DFT results

DFT-LDA gives a Nb-on-Zr substitution (NbZr) in HfZrSbAs (P6_3mc, no. 186) (sublattice concentration 1/8) a density of electronic states g(E) within roughly 0.4 eV on either side of the Fermi level of 0.316 states/eV per atom.
r²SCAN+D3(BJ) gives an I-on-Te substitution (ITe) (site 2 of 4) in HfTiTe4 (P-3m1, no. 164) (sublattice concentration 1/24) a density of electronic states g(E) within roughly 0.4 eV on either side of the Fermi level of 0.422 states/eV per atom.
DFT (PBEsol) predicts that Ba2FeSe (P2_1/m, no. 11) has a density of electronic states g(E) within roughly 0.4 eV on either side of the Fermi level of 0.879 states/eV per atom, an electron spin polarization in an energy window around E_F of -54.83 % and a maximum local spin moment of 2.433 Bohr magnetons.
DFT (PBEsol) predicts that Zr substituting for Ti (site 2 of 2) in Ti2MoAl5 (P4/mmm) (1 in 8) has a density of electronic states g(E) within roughly 0.4 eV on either side of the Fermi level of 0.715 states/eV per atom.
HSE06 hybrid DFT gives La3CoBi (R-3m, no. 166) a density of electronic states g(E) within roughly 0.4 eV on either side of the Fermi level of 0.729 states/eV per atom.
r2SCAN meta-GGA predicts that a neutral Hf vacancy in Hf3Zr3TaN8 (R-3m) (30-atom cell) has a density of electronic states g(E) within roughly 0.4 eV on either side of the Fermi level of 0.208 states/eV per atom.
r2SCAN meta-GGA predicts that a Mo-on-Cr substitution (MoCr) in CrAl5 (C2/c, no. 15) (sublattice concentration 1/6) has a density of electronic states g(E) within roughly 0.4 eV on either side of the Fermi level of 0.334 states/eV per atom.
HSE06 hybrid DFT predicts that AgZnGa (I4mm, no. 107) has a density of electronic states g(E) within roughly 0.4 eV on either side of the Fermi level of 0.211 states/eV per atom.
HISS predicts that a neutral Cu vacancy (14-fold site) in Pd5Cu5B2 (F-43m) (24-atom cell) has a density of electronic states g(E) within roughly 0.4 eV on either side of the Fermi level of 0.247 states/eV per atom.
r2SCAN meta-GGA gives a Mo-on-vanadium substitution (Mo_V) in V2WB6 (P6/mmm, no. 191) (sublattice concentration 1/6) a density of electronic states g(E) within roughly 0.4 eV on either side of the Fermi level of 0.436 states/eV per atom.
r2SCAN meta-GGA gives a Zn-on-Ni substitution (ZnNi) in δ-Al3Ni2 (sublattice concentration 1/12) a density of electronic states g(E) within roughly 0.4 eV on either side of the Fermi level of 0.239 states/eV per atom.
EV93 gives a neutral Au interstitial (Au_i) in AuSe6Br2 (P-1, no. 2) (calculated in a cell of 27 atoms) (remark: doubtful: the average over energy may be far from the value at the Fermi level itself, and can even change the other way) a density of electronic states g(E) within roughly 0.4 eV on either side of the Fermi level of 0.251 states/eV per atom.
DFT-LDA gives MoIr2Co (I4/mmm) a density of electronic states g(E) within roughly 0.4 eV on either side of the Fermi level of 1.043 states/eV per atom, an electron spin polarization in an energy window around E_F of -10.06 % and a maximum local spin moment of 0.786 Bohr magnetons.
HSE06 hybrid DFT predicts that a neutral Ag monovacancy (VAg) in AgZn4 (I4/mmm, no. 139) (calculated in a cell of 25 atoms) has a density of electronic states g(E) within roughly 0.4 eV on either side of the Fermi level of 0.237 states/eV per atom.
HISS gives a neutral Ir-on-W antisite (IrW) (site 2 of 2) in WIrRh2 (Amm2, no. 38) (calculated in a cell of 32 atoms) a density of electronic states g(E) within roughly 0.4 eV on either side of the Fermi level of 0.563 states/eV per atom.
TASK predicts that Ti2MnSe3S3 (Cm) has a density of electronic states g(E) within roughly 0.4 eV on either side of the Fermi level of 0.185 states/eV per atom, an electron spin polarization in an energy window around E_F of 70.12 % and a maximum local spin moment of 3.578 Bohr magnetons.
DFT (PBEsol) predicts that a W-on-Ir substitution (WIr) in L12 TiIr3 (Pm-3m, no. 221) (sublattice concentration 1/24) has a density of electronic states g(E) within roughly 0.4 eV on either side of the Fermi level of 0.719 states/eV per atom.
r2SCAN meta-GGA predicts that P substituting for Ge (site 2 of 6) in PbSi5Ge6 (P3m1) (1 in 18) has a density of electronic states g(E) within roughly 0.4 eV on either side of the Fermi level of 0.181 states/eV per atom.
r2SCAN meta-GGA predicts that a neutral Al vacancy (site 2 of 3) in Ba2ZnGa3Al4 (P-4m2) (30-atom cell) has a density of electronic states g(E) within roughly 0.4 eV on either side of the Fermi level of 0.298 states/eV per atom.
r²SCAN+rVV10 predicts that a Zr-on-Ti substitution (ZrTi) in Ti4Co7Ge6 (Im-3m, no. 229) (sublattice concentration 1/8) has a density of electronic states g(E) within roughly 0.4 eV on either side of the Fermi level of 0.702 states/eV per atom.
rev-vdW-DF2 gives Ti3AlC (Pm-3m) a density of electronic states g(E) within roughly 0.4 eV on either side of the Fermi level of 0.702 states/eV per atom.
r²SCAN-L gives a neutral Si vacancy in Ti4SiC2S (P-6m2) (32-atom cell) a density of electronic states g(E) within roughly 0.4 eV on either side of the Fermi level of 0.445 states/eV per atom.
r²SCAN+rVV10 predicts that a neutral Mn-on-Ni antisite (MnNi) in Mn5FeNi4 (P4/m, no. 83) (calculated in a cell of 30 atoms) (remark: doubtful: the cells may differ in a second way, such as a distortion that only some of them made, so their differences needn't come from the stated change) has a density of electronic states g(E) within roughly 0.4 eV on either side of the Fermi level of 0.324 states/eV per atom and an electron spin polarization in an energy window around E_F of -2.55 %.
r2SCAN meta-GGA gives a neutral Ag monovacancy (VAg) in LaAgGa6 (P4/mmm, no. 123) (calculated in a cell of 32 atoms) a density of electronic states g(E) within roughly 0.4 eV on either side of the Fermi level of 0.278 states/eV per atom.
r2SCAN meta-GGA gives La6Rh11PtGa3As9 (C222, no. 21) a density of electronic states g(E) within roughly 0.4 eV on either side of the Fermi level of 0.636 states/eV per atom.
r²SCAN+D3(BJ) predicts that a neutral Pt monovacancy (VPt) (next to 3 S and 3 Se) in TaPt2SSe5 (P3m1, no. 156) (calculated in a cell of 36 atoms) has a density of electronic states g(E) within roughly 0.4 eV on either side of the Fermi level of 0.439 states/eV per atom.
r2SCAN meta-GGA gives a Pt-on-Pd substitution (PtPd) (site 3 of 5) in WPd12Sn3 (P4/mmm, no. 123) (dopant: Pt, 8.33%) a density of electronic states g(E) within roughly 0.4 eV on either side of the Fermi level of 0.495 states/eV per atom.
HSE06 hybrid DFT gives a neutral Si-on-Ge antisite (SiGe) (site 1 of 3) in SnSi7C2Ge6 (Imm2, no. 44) (calculated in a cell of 32 atoms) a density of electronic states g(E) within roughly 0.4 eV on either side of the Fermi level of 0.117 states/eV per atom.
HSE06 hybrid DFT gives a Cd-on-Al substitution (CdAl) in Ti2TaAlC2 (P-3m1, no. 164) (dopant: Cd, 12.5%) a density of electronic states g(E) within roughly 0.4 eV on either side of the Fermi level of 0.273 states/eV per atom.
r2SCAN meta-GGA predicts that Nb3Pd2Al3 (P-62m, no. 189) has a density of electronic states g(E) within roughly 0.4 eV on either side of the Fermi level of 0.554 states/eV per atom.
vdW-DF-C09 gives a neutral S monovacancy (VS) in CaCu3S3 (R-3, no. 148) (calculated in a cell of 28 atoms) a density of electronic states g(E) within roughly 0.4 eV on either side of the Fermi level of 0.452 states/eV per atom.
HSE12 predicts that a neutral Ca monovacancy (VCa) in Ba5Ca (Amm2, no. 38) (calculated in a cell of 36 atoms) has a density of electronic states g(E) within roughly 0.4 eV on either side of the Fermi level of 1.232 states/eV per atom.